Simulation summary

Ca2MgPt4Ge3 [P-4m2] | r2SCAN+SOC | density of states within about 0.2 eV of the Fermi energy: 0.534 states/eV per atom
TiAl2 [Cmcm], on the lattice of TiSi2 | OFR2 | density of states within about 0.2 eV of the Fermi energy: 0.513 states/eV per atom
LaCsSeTe [R3m, rhombohedral] | DFT (PBEsol) | V/N: 38 A^3/atom
Sr4Ti3O10 [I4/mmm, tetragonal], at 3 GPa | DFT (r2SCAN) | reciprocal of the direction-averaged inverse hole effective mass: 1.472 m₀
Ca6SO2I6 [P-31m, trigonal] | DFT (LDA) | reciprocal of the direction-averaged inverse hole effective mass: 0.551 m₀
Ir7In [Fm-3m] | DFT (r2SCAN) | density: 20.44 g/cm³ | mean nearest-neighbour distance: 2.758 Å | lattice parameter a: 7.800 Å | average nearest-neighbor distance at the 12-coordinate In site: 2.758 Å
Ta2Pd [I4/mcm, tetragonal] | DFT (r2SCAN) | density of states within about 0.2 eV of the Fermi energy: 0.869 states/eV per atom
In2GaSbN4 [Amm2, orthorhombic] | r2SCAN-L | density of states within about 0.2 eV of the Fermi energy: 0.143 states/eV per atom
Ta2V3W [R-3m, rhombohedral] | DFT (PBEsol) | calculated electronic band gap: 0.0 eV
FePbTeO6 [P-31m, trigonal] | DFT (LDA) | net magnetic moment μ: 0.2 μB per atom
MgAl2Se4 [P-42m, tetragonal], P222 order | DFT (LDA) | calculated electronic band gap: 1.9 eV
HfO2 [P42/nmc, tetragonal], +1.5% shear strain between [001] and [110] | DFT (PBEsol) | calculated E_g^dir: 4.578 eV [measured: unstrained HfO2 (phase not stated): smallest direct gap 5.9 eV]
CsBrCl2 [P63/mmc, hexagonal], +1% biaxial strain in the (0001) plane | DFT (r2SCAN) | electron band mass: 2.12 m₀
PdAuAl2 [C2/m, monoclinic] | DFT (PBEsol) | V/N: 16 A^3/atom
Hf2ZrPd4Ge2Si2 [Immm, orthorhombic] | DFT (PBEsol) | density of states within about 0.4 eV of the Fermi energy: 0.333 states/eV per atom
GeBi2Se2Te2 [R-3m], at 2 GPa | r2SCAN+rVV10 | density of states within about 0.2 eV of the Fermi energy: 0.427 states/eV per atom
Ga4S4SeTe [C2/m], at 12 GPa | rev-vdW-DF2 | density of states within about 0.2 eV of the Fermi energy: 0.381 states/eV per atom
Mg2CdZnS4 [P3m1, trigonal], -1.2% biaxial strain in the (0001) plane | DSH | calculated E_g^dir: 3.684 eV
La2AsPO8 [I-4] | hybrid DFT (HSE06) | calculated E_g^dir: 6.562 eV
BaY2FeO6 [R-3] | MACE-MPA-0 (machine-learned potential) | lowest Γ-point phonon frequency excluding acoustic modes (imaginary reported as negative): 49.77 cm^-1
HfZrSbP [P-6m2, hexagonal], on the lattice of HfZrAsP | DFT (LDA) | density of states within about 0.2 eV of the Fermi energy: 0.203 states/eV per atom
Zr3GeO8 [I-42m, tetragonal], at 4.5 GPa | DFT (r2SCAN) | calculated E_g^dir: 4.812 eV
LaMnSiN [P4/nmm, tetragonal], -1.2% uniaxial strain along [001] | hybrid DFT (HSE06) | density of states within about 0.2 eV of the Fermi energy: 0.284 states/eV per atom | spin polarization ratio near the Fermi energy: -1.04 % | largest local spin magnetic moment μ_spin: 3.079 Bohr magnetons
Li2Sn2Se3 [C2/m, monoclinic] | DFT (PBEsol) | lattice parameter a: 13.00 Å | b-axis lattice constant: 4.267 Å | lattice parameter c: 6.635 Å | density: 4.947 g/cm³ | mean nearest-neighbour distance: 2.567 Å | ∠(a, c) of the conventional cell: 117.0 deg
AgAlSeSO8 [Cm, monoclinic] | M06-SX | calculated electronic band gap: 5.1 eV
ScTaPt4Ga2 [P-6m2, hexagonal], at 3 GPa | DFT (r2SCAN) | calculated electronic band gap: 0.0 eV
TiCr2Ga5 [I4/mmm, tetragonal] | PBEsol+DMFT (remark: not the ground state) | largest paramagnetic-state d-shell local moment at long times: 3.131 Bohr magnetons | largest instantaneous d-shell moment m_inst: 3.478 Bohr magnetons
CeZnIn [P63/mmc, hexagonal] | DFT (PBEsol) (remark: doubtful) | net magnetic moment μ: 0.3 μB per atom
KInCl3 [R3, rhombohedral] | DFT (r2SCAN) | V/N: 32 A^3/atom
La4PSe3 [I4/mmm, tetragonal], +1.5% biaxial strain in the (001) plane | DFT (r2SCAN) | density of states within about 0.2 eV of the Fermi energy: 0.507 states/eV per atom | ΔE vs. the undeformed cell: 7.452 meV/atom | mean biaxial stress (tension positive): 2.658 GPa
Eu2MgH6 [P-3m1] | DFT (r2SCAN) | formation enthalpy: -0.6 eV per atom
MnPdP [P-62m], spins up-up-down | HSE12s | net magnetic moment μ: 0.4 μB per atom